{"formula": "YCuGa", "sg": "P63/mmc", "xc": "r²SCAN", "Ga-site Vzz [×10²¹ V/m²]": 11.8, "EFG asymmetry parameter η at the Ga site": 0.00, "Ga NQCC (absolute value) [MHz]": 48.8, "highest ν_NQR(Ga) [MHz]": 24.4}